Computed values

crystal  space group  case  functional  remark  result
In2Sb4S9  P-3c1, #165  -  strained cells' levels (r2SCAN, without spin-orbit coupling)  -  deformation potential constant for holes 3.2 eV
Bi2OS2  P4/nmm, #129  -  r2SCAN+rVV10 with the gap of HSE06, with independent particles  -  k_film(248 nm) 2.12; film refractive index at 248 nm 2.94
ZnCu2GeTeS3 (011)  P1, #1  -  r2SCAN meta-GGA  -  specific surface energy 0.4 J/m²
ScSbS3  P21/m  -  perturbation theory (r2SCAN)  -  ion-clamped dielectric constant passed to AMSET 8.1
Ga2MgGeN4  I-4, #82  -  r2SCAN meta-GGA  -  shear modulus of elasticity 101 GPa; Young's modulus 257 GPa
Cd3Mg2Se5  I-4m2, #119  -  HSE06 hybrid DFT  -  total magnetic moment per atom 0.0 μB/atom
V2MnBaO8  C2/c, #15  -  r2SCAN+U  the magnetic order is undecided  total magnetic moment per atom 0.2 μB/atom
HgHf2 (001)  I4/mmm, #139  -  r2SCAN+rVV10  -  work function φ 4.1 eV
wurtzite-derived MgGeN2  -  temperature: 300, grain: 20, mass of: Ge, mass: 28.1  Boltzmann equation in r2SCAN, with Ge's mass set to 28.1  -  Tr(κph)/3 at T = 300 K from the phonon Boltzmann equation at the r2SCAN level, with one atomic species assigned a different mass 77.23 W/mK; phonon thermal conductivity κph in the highest-κ direction at 300 K, from the Boltzmann equation with r2SCAN and a modified mass for one element 78.52 W/mK; smallest principal component of the lattice thermal conductivity tensor at 300 K from the Boltzmann transport equation with r²SCAN and a modified mass for one element 76.49 W/mK; ratio of κph along the most conductive direction to that along the least conductive at 300 K with one element assigned a different mass (Boltzmann transport, r²SCAN meta-GGA) 1.03; isotopically pure average lattice thermal conductivity at 300 K (r2SCAN, BTE, one element's mass changed) 83.30 W/mK; r²SCAN BTE mode-averaged phonon linewidth normalized by frequency at 300 K with mass substitution on one element 0.35 %
GaTm2Ge  P2_1/m, #11  -  r2SCAN meta-GGA  -  shear modulus of elasticity 62 GPa; Young's modulus 151 GPa
Zr3O  Cmmm  (111) surface  r2SCAN meta-GGA  -  specific surface energy 1.9 J/m²
PtNiSc2  Fm-3m, #225  spin-orbit: if heavy  the bands' velocities (r2SCAN, with PBEsol's spin-orbit correction)  -  plasma frequency (r2SCAN, with any SOC correction) 5.60 eV
Mg2SbN3  C2/m, #12  temperature: 600, bands: hse06, carriers: holes, doping: 19  strained cells' stresses (r2SCAN)  -  longitudinal (P-wave) modulus fed into AMSET 351 GPa
γ-CuBr  F-43m  -  r2SCAN meta-GGA  -  total magnetic moment per atom 0.0 μB/atom
KGeON  Pca2_1, #29  -  r2SCAN meta-GGA  -  bulk modulus K 82 GPa
Ni4MgO8  R-3m, #166  element: Ni  PBEsol+U+V (U and V by linear response)  -  maximum local magnetic moment (PBEsol+U+V) 1.69 Bohr magnetons